| compound | space group | case | theory | remark | result |
|---|---|---|---|---|---|
| SiI4 on α-quartz SiO2(0001) with 9.7 geminal silanols per nm² | - | intact molecule, surface coverage 0.70 nm^-2 | HSE06-D3//r2SCAN+rVV10 | the same calculation in r2SCAN+rVV10 missed its lab check | adsorption energy (negative if bound) -0.71 eV |
| perovskite-type BaTiO3 co-doped on the Ti sublattice with 1 Y and 1 Ta per 8 formula units | - | minimum-energy configuration among those sampled, fully optimized, Cm symmetry, a ≤ b ≤ c in pseudocubic notation | GGA-PBEsol | the same calculation in PBEsol on the r2SCAN+rVV10 structure missed its lab check | optical permittivity along a 5.48; optical permittivity along b 5.48; optical permittivity along c 5.19 |
| (0001) facet of LaF3 | - | reaction La(C2H5)3* → La vacancy + La(C2H5)3(g) at a top La atom (originally bonded to 9 F), periodic surface cell, 1.33 nm² in area | HSE06-D3(BJ)//r2SCAN+rVV10 | not checked against measurements | desorption energy of the etch product 3.94 eV |
| cubic GaP | F-43m | cleavage on the (110) plane, cleaved between atomic layers 1.93 Å apart, each surface terminated by both Ga and P | r²SCAN | on a k-mesh that may miss the band edges | calculated band gap (at a rigid opening of 0.15 Å) 1.86 eV; calculated band gap (at a rigid opening of 0.3 Å) 1.81 eV; calculated band gap (at a rigid opening of 0.45 Å) 1.74 eV; calculated band gap (at a rigid opening of 0.6 Å) 1.66 eV; calculated band gap (at a rigid opening of 0.8 Å) 1.52 eV; calculated band gap (at a rigid opening of 1.05 Å) 1.32 eV |
| 4H-CSi | - | vacancy on the Si sublattice paired with a P-for-C substitution, at the h site of Si and the k site of C, spin moment 1 μB in charge state 0 and 0 μB in charge state -1 | DD-r2SCAN | the same atoms are lower as another defect; the spin is unsure; it has rearranged away from the named sites | transition level above valence band (0/-1) 3.25 eV; transition level below conduction band (0/-1) 0.25 eV |
| gas-phase reaction SnH3(NH2) → SnH2 + NH3 | - | - | ωB97M-V//PBE0-D3(BJ) | not checked against measurements | reaction enthalpy at 298 K 65.6 kJ/mol; Gibbs energy of reaction at 298 K and 1 bar 26 kJ/mol; Gibbs energy of reaction at 500 K and 1 bar 0.0 kJ/mol; Gibbs energy of reaction at 700 K and 1 bar -26 kJ/mol |
| amorphous Al2O3 on amorphous InGaZn4O7 | - | added N atom (bonded to 1 H at 1.00 Å, 1 Ga at 1.88 Å, 1 Al at 1.90 Å and 1 Zn at 1.95 Å; 0.4 Å into the amorphous Al2O3 from the interface) at an O vacancy with added NH (charge 0; at the interface) in a stack | HSE06 | one small model of the interface; includes a wider rearrangement of the stack; atoms move off their sites | intrinsic-atomic-orbital (IAO) charge of N (ground state) -1.06 e |
| pair of neutral Li and W atoms in vacuum | - | most stable electronic state found, E = 0 for the dissociated atoms | scalar-relativistic r2SCAN | not checked against measurements; lacks spin-orbit coupling, which matters here | interaction energy (2.2 Å apart) -0.733 eV |